DFT results

Compound, Space group, System, Method, Remark, Result
titanium niobium aluminum carbide (TiNbAlC), "P-3m1, trigonal", "neutral Ti_i center, calculated in a cell of 32 atoms", r2SCAN, -, DOS within ~0.4 eV of E_F 0.416 states/eV per atom
scandium iridium oxide (Sc3IrO), "R-3c, rhombohedral", "(10-10)-oriented surface, 5.3 Å thick film", r²SCAN+D3(BJ)-ATM, doubtful: it includes the strain energy of another functional's geometry, surface energy σ 1.6 J m-2